[r2SCAN meta-GGA] PtGa4 (P4/mmm): total magnetic moment per atom = 0.00 μ_B/atom
[DFT-LDA] LaCo2Ga8 (Pbam), compare: mixture: V0 (LDA) = 15.43 Å3/atom, LDA formation energy = -0.458 eV/atom
[PET-MAD corrected by r2SCAN, by classical dynamics] perovskite KZnF3 (Pm-3m), element: F, temperature: 800, vacancies: 2: base-10 logarithm of the fluorine tracer diffusivity D* (or its upper bound) at 800 K and 2% vacancies on the F sublattice, by MD using a DFT-corrected machine-learning potential = -6.75 cm²/s, log σ_ion (or upper bound) for F from DFT-corrected MLIP MD at T = 800 K and 2% F-site vacancy concentration = -1.56 S/cm, activation energy for F diffusion with 2% F vacancies from MD with a DFT-corrected potential = 0.44 eV
[HSE (33% exact exchange) defect energies in mass action] CuI, doped with 10^16 cm⁻³ Zn, grown at 350 °C with anion share 0.65: log10 hole carrier concentration (cm-3) = 19.75
[r2SCAN meta-GGA] CaNiGe(001) surface (Pnma), nonmagnetic calculation: specific surface energy = 0.70 J/m2
[r2SCAN+rVV10] ZrPS (P4/nmm): volume per atom = 16.9 Å3/atom
[r2SCAN+rVV10] Ba3NiCu (P-6m2), (0001) surface: specific surface energy = 0.35 J/m2
[r2SCAN meta-GGA] Th4C3O (Pm-3m): mass per unit volume = 10.93 g/cm3, cohesive energy per atom = 7.27 eV/atom, Fermi-level density of states = 0.51 per eV per atom
[r2SCAN meta-GGA] Na2NiO2 (Immm): formation energy = -1.38 eV/atom
[r2SCAN+rVV10] MoBS3 (P-3m1): total magnetic moment per atom = 0.00 μ_B/atom
[VASP (PBE)] CdS/GaIn3As4 heterostructure with a cation-first interface and +0% strain in GaIn3As4 (remark: positive if it keeps its carrier in the second material): valence band offset (VBO) = 1.25 eV, conduction band offset (CBO) = 0.0424 eV
[VASP (HSE06)] 3C-SiC:ClV⁺ with back C and strain (%) = (−2, −1.5, −1): D value = 2700 MHz, transverse zero-field splitting E = 578 MHz, isotropic hyperfine coupling of ¹³C at C1 = 61.5 MHz, dipolar hf parameter b (¹³C, C1) = 30.6 MHz